DFT results

DD-PBE0 on HSE06 geometries predicts that Hf-site Sc complexed with Cu at an interstitial site in monoclinic HfO2 (charge +1, spin 1/2, about C1 symmetry, nucleus: Hf with 7 O at 2.05 to 2.22 Å and 1 Cu at 2.59 Å, 2.59 Å from the atom with the most spin) (remark: hardly checked against measurements for such a metal; the isotropic part lacks core polarization) has an isotropic component of the ¹⁷⁷Hf hyperfine tensor of -5.06 MHz and an axial part (A∥ − A_iso)/2 of the ¹⁷⁷Hf hyperfine tensor of -0.28 MHz.